| Formula | Symmetry | System | Theory | Result |
|---|---|---|---|---|
| C5 Nb1 Si4 | I-4m2 | +0.5% uniaxial strain along [001] | GFN1-xTB (tight binding) | V/N 11.8 Å^3/atom |
| gallium selenide | - | sheet, +4% biaxial strain in its plane | PBEsol | ΔE vs. the undeformed cell 24.90 meV per atom; average in-plane stress σ_2D (+ tensile, − compressive) 3.127 N/m |